[r2SCAN+rVV10] N1 Pa1 S1 [P2₁3], no spin: bulk modulus = 138 GPa